DFT results

Calculations on an N atom (bonded to 2 C and Ta; one of 5 alike) of intact adsorbed Ta(NMe2)5 on (0001) face of ruthenium with 25% of its hcp hollows filled by oxygen in a 2×2 superstructure (coverage 0.99 per nm²) with PBEsol ΔSCF on r2SCAN+rVV10 geometries (remark: its lab check passed, but had no case like this; the hole is probably overscreened in this small cell) yield a core-level N 1s binding energy (from the Fermi level, calibrated to one measured line) of 397.97 eV. With r2SCAN+rVV10, we obtain for rocksalt MgO with 4 Mg replaced by Ba in a supercell of 16 formula units (one quasi-random cell, stress-free, space group P1) (remark: not checked against measurements; the rock-salt cell is probably only metastable; the rock-salt cell is partly reconstructed) a share of O in the valence band edge of 0.90, a share of Ba in the valence band edge of 0.08, a share of O in the conduction band edge of 0.46, a share of Mg in the conduction band edge of 0.35 and a share of Ba in the conduction band edge of 0.19. Calculations on a free-standing (110) slab of tetragonal (P42/nmc) ZrO2 with 6 cation layers (indexed on a 3.6 × 3.6 × 5.2 Å cell, with 1 H2O taken up on each face per 26 Å² cell) with one-shot HSE06 on r2SCAN+rVV10 orbitals and geometries (remark: not checked against measurements; it may have no barrier to the lower form; sensitive to the arrangement of H; only metastable; the k-mesh can miss a band edge) yield an electron affinity (from the bulk band edge, face with the higher vacuum level) of 2.12 eV and an electron affinity (from the bulk band edge, face with the lower vacuum level) of 2.04 eV. Calculations on the reaction SiHF2Br⁺(g) → SiHF2⁺(g) + Br(g) with ωB97M-V//ωB97X-D3(BJ) (remark: not checked against measurements) yield a dissociation energy at 0 K of 1.39 eV. With rev-vdW-DF2, we obtain for zinc tetraphosphide (ZnP4) [P4_12_12] a volume of 18 Å³/atom. With transition-state theory on rev-vdW-DF2//r2SCAN+rVV10, we obtain for the reaction Mo(NtBu)2(NMe2)2 → MoC12H30N4* (in which the surface's N-Si bond parts; Mo(NtBu)2(NMe2)2 = bis(tert-butylimido)bis(dimethylamido)molybdenum) on amorphous Si3N4 surface with 4.3 NH2 nm⁻² and 4.3 NH nm⁻² (2.33 nm² cell, gas at 10 Pa) (remark: this method missed its lab check on sticking probabilities; its edge-sharing tetrahedra may be unusually reactive; one patch of a glass that a learned potential made; the slab has a lower form; with estimated vibrations) a log10 of the rate constant of the reaction from the adsorbed state in s⁻¹ (250 °C) of -3.0. Calculations on a substitutional molybdenum impurity at the tellurium site in alpha-tellurium dioxide [P4_12_12] with DD-RSH-CAM yield a distance from the Mo atom to its nearest neighbour, O (charge +2) of 1.67 Å, a displacement of the Mo atom from the lattice site (charge +2) of 0.13 Å, a distance from the Mo atom to its nearest neighbour, O (charge 0) of 1.65 Å, a displacement of the Mo atom from the lattice site (charge 0) of 0.20 Å, a distance from the Mo atom to its nearest neighbour, O (charge -1) of 1.66 Å and a displacement of the Mo atom from the lattice site (charge -1) of 0.17 Å. Calculations on an isolated Ru adatom on Mo(110) with 25% Zn in the top layer with transition-state theory on RPBE with r2SCAN+rVV10's prefactor (remark: not checked against measurements; the added element's arrangement is assumed) yield a rate per path of hopping in the easiest direction (25 °C) of 1.5e-08 s⁻¹, a rate per path of hopping in the easiest direction (100 °C) of 0.00016 s⁻¹, a rate per path of hopping in the easiest direction (250 °C) of 6.3 s⁻¹ and a rate per path of hopping in the easiest direction (400 °C) of 2200 s⁻¹. With B3LYP-D4/C-PCM with no outer waters, we obtain for [Ni(C10H12N2O8)(H2O)]²⁻ in aqueous solution (octahedral, triplet, ligand bound by 2 amine N and 3 carboxyl O; ligand, in any protonation state: ethylenediaminetetraacetate) (remark: a species may have a lower form) a O-H bond length of the most positive H of 0.969 Å, a zero-point energy of 690.5 kJ/mol and a coordination number of Ni of 6. Calculations on a B atom (in C2H6B; bonded to 2 C, and to 3 Ir of the surface) of reacted BMe3 (split into C2H6B (on Ir) and CH3 (on Ir)) on adsorbate-free Ir (111) facet (coverage 0.98 per nm²) with RPBE ΔSCF on r2SCAN+rVV10 geometries (remark: not checked against measurements; other products may be lower) yield a core-level B 1s binding-energy shift (relative to B bonded to 3 C in gaseous BMe3, after adding the adsorbate-free surface's work function) of -2.07 eV. Calculations on an O atom (bonded to 2 Ga and 1 Zn; 3.96 Å from the defect) at interstitial H (charge -1; as H on metal; nearest metals Zn at 1.6 Å, In at 2.0 Å, Zn at 3.2 Å, Zn at 3.3 Å and In at 3.7 Å) in amorphous InGaZnO4 with a low mass density of 5.53 g cm⁻³ with HSE06 on r2SCAN geometries (remark: such values missed their lab check; a learned potential made the glass; usually not the lowest form at this charge) yield a quadrupole coupling C_Q of ¹⁷O of 4.37 MHz. Calculations on the aqueous conversion of [Sr(HPO4)(H2O)7] (square antiprismatic, singlet, ligand bound by 1 phosphoryl O, protonated at phosphoryl O) to [Sr(HPO4)(H2O)6] (pentagonal bipyramidal, singlet, ligand bound by 1 phosphoryl O, protonated at phosphoryl O) (balanced by liquid water; ligand, in any protonation state: phosphate) with PBE0-D3(BJ)/SMD//B3LYP-D4 with no outer waters (remark: not checked against measurements) yield a standard Gibbs energy change at 25 °C of 5.4 kJ/mol.